First-principles data

trigonal sodium strontium lanthanum bromide NaSrLaBr6 (P3) / PET-MAD-S 1.6 (machine-learned potential) (remark: without LO-TO splitting) / top optical phonon: 153 cm⁻¹
tetragonal Fe5B2Si (I4/mcm), [100] axis strained uniaxially by +2.4% / r2SCAN-L / density of states within about 0.4 eV of the Fermi level: 0.719 states/eV per atom / spin polarisation near the Fermi level: -40.93 % / largest spin moment on one atom: 2.357 μB
tetragonal MgCdBeZnS4 (I-4) / DFT (PBEsol) / volume: 19.8 Å³ per atom
Ni3Pd3AgBi (Amm2), spins alternating (001) planes / DFT (PBEsol) / density of states within about 0.4 eV of the Fermi level: 1.148 states/eV per atom / spin polarisation near the Fermi level: -20.47 % / largest spin moment on one atom: 0.246 μB / energy relative to the ferromagnetic start: -2.69 meV per Ni atom
orthorhombic La2Pt2SiGe3 (Amm2), [001] axis strained uniaxially by -3% / DFT (r2SCAN) / volume: 20.6 Å³ per atom
LaCoGe (P4/nmm), spins alternating (100) planes / HISS (remark: doubtful: it includes the strain energy of another functional's geometry) / energy relative to the ferromagnetic start: -90.20 meV per Co atom
triclinic CdGaAlSe2TeS (P1) / DFT (PBEsol) / energy of formation: -0.62 eV per atom
tetragonal Nb-Mo-Ru compound Nb3MoRu2 (P4/mmm) / hybrid DFT (HSE06) (remark: doubtful) / density of states within about 0.2 eV of the Fermi level: 0.440 states/eV per atom
tetragonal SiS2 (silicon disulfide) (I4/mcm) / HSE06+D3(BJ) / calculated smallest direct gap: 3.853 eV / median energy of the optical transitions: 8.448 eV
tetragonal Mn-Zn compound MnZn (P4/mmm) / r2SCAN-L / net moment: 1.60 μB per atom
monoclinic C2H12Ga2N2 (P2_1/c), under 1 GPa pressure / r2SCAN+D3(BJ) (remark: doubtful) / mean electron mass: 1.56 electron masses
monoclinic lead hydride PbH4 (C2/c), under 1 GPa pressure / rev-vdW-DF2 / calculated smallest direct gap: 3.473 eV